First-principles data

According to DFT-LDA, In3Ga2Bi2 (C2/m) has a calculated VBM–CBM gap of 0.0 eV. At the HSE level, YPt (Pm-3m) shows a calculated VBM–CBM gap of 0.0 eV. At the r²SCAN level, Zn3Sn2SiP6 (C2) (on the lattice of Zn3SiGe2P6) shows a calculated VBM–CBM gap of 1.1 eV. At the GGA-PBEsol level, In4NPAs2 (R3m) (uniaxial strain ∥ [1-100]: +1%) shows a calculated VBM–CBM gap of 0.0 eV. At the HSE level, HfTaNbC2 (Imm2) (biaxial ε∥ = -1%, (001) plane) shows a calculated VBM–CBM gap of 0.0 eV. At the BEEF-vdW level, ThCr2Si2-type SrCo2Si2 (I4/mmm) shows a calculated VBM–CBM gap of 0.0 eV. According to r²SCAN, Mg2Cd3Se2Te3 (Imm2) has a calculated VBM–CBM gap of 1.5 eV. According to HSE12+SOC, NaLi2VO4 (I-42m) has a calculated VBM–CBM gap of 6.0 eV.